DFT results

Calculations on tetragonal ZnMg₇ [I4/mmm, #139] with DFT-r2SCAN yield a 3d orbital population per Zn atom (occupied states) of 10 and a zinc 3d band centre (filled states only, Fermi level at zero) of -7.40 eV.
With DFT-r2SCAN, we obtain for Cu3Ag [P4/nmm] a 3d orbital population per Cu atom (occupied states) of 9.8, a copper 3d band centre (filled states only, Fermi level at zero) of -2.91 eV, a 4d orbital population per Ag atom (occupied states) of 9.9 and a silver 4d band centre (filled states only, Fermi level at zero) of -5.03 eV.
With DFT-r2SCAN, we obtain for monoclinic Cu₂CoSc₈ [C2/m, #12] a 3d orbital population per Sc atom (occupied states) of 1.9, a scandium 3d band centre (filled states only, Fermi level at zero) of -1.28 eV, a 3d orbital population per Co atom (occupied states) of 7.9, a cobalt 3d band centre (filled states only, Fermi level at zero) of -2.01 eV, a 3d orbital population per Cu atom (occupied states) of 9.6 and a copper 3d band centre (filled states only, Fermi level at zero) of -3.47 eV.
Calculations on ScPuBr4 [P-1] with r2SCAN+rVV10 yield a 3d orbital population per Sc atom (occupied states) of 1.7, an occupied Sc 3d band center relative to the valence band maximum of -2.71 eV, a 6d orbital population per Pu atom (occupied states) of 1.6, an occupied Pu 6d band center relative to the valence band maximum of -4.51 eV, a 5f orbital population per Pu atom (occupied states) of 5.7 and an occupied Pu 5f band center relative to the valence band maximum of -0.79 eV.
With DFT-r2SCAN, we obtain for tetragonal Pt₃YSb [I4mm, #107] a 4d orbital population per Y atom (occupied states) of 2.0, an yttrium 4d band centre (filled states only, Fermi level at zero) of -3.28 eV, a 5d orbital population per Pt atom (occupied states) of 9.0, a platinum 5d band centre (filled states only, Fermi level at zero) of -3.67 eV, a 5s orbital population per Sb atom (occupied states) of 1.6 and an antimony 5s band centre (filled states only, Fermi level at zero) of -10.67 eV.
With r2SCAN+rVV10, we obtain for trigonal SnBiSe [P3m1, #156] a 5p orbital population per Sn atom (occupied states) of 1.9, a 4p orbital population per Se atom (occupied states) of 4.5 and an occupied Se 4p band center relative to the valence band maximum of -3.35 eV.
With DFT-r2SCAN, we obtain for La2NiPdP2 [P-6m2] a 5d orbital population per La atom (occupied states) of 2.1, a lanthanum 5d band centre (filled states only, Fermi level at zero) of -3.03 eV, a 4f orbital population per La atom (occupied states) of 0.2, a lanthanum 4f band centre (filled states only, Fermi level at zero) of -2.15 eV, a 3d orbital population per Ni atom (occupied states) of 8.9 and a nickel 3d band centre (filled states only, Fermi level at zero) of -1.89 eV.
Calculations on tetragonal Pb₂Tl₂Hg [I4/mmm, #139] with DFT-r2SCAN yield a 5d orbital population per Hg atom (occupied states) of 9.9, a mercury 5d band centre (filled states only, Fermi level at zero) of -7.25 eV, a 6s orbital population per Tl atom (occupied states) of 1.7, a thallium 6s band centre (filled states only, Fermi level at zero) of -5.78 eV, a 6p orbital population per Tl atom (occupied states) of 1.6 and a thallium 6p band centre (filled states only, Fermi level at zero) of -3.28 eV.